{"compound": "inward diffusion of O at the Sc-terminated ScSi(010) surface", "system": "axes c < a < b, the most weakly bound atom of an adsorbed layer of 5.2 O atoms/nm² (3 per cell), with the others left on the surface, from its most stable site on the surface to that up to 2.15 Å deep", "method": "BEEF-vdW on rescaled rev-vdW-DF2 geometries", "remark": "not checked against measurements", "E_a (overall, without ZPE) [eV]": 1.10}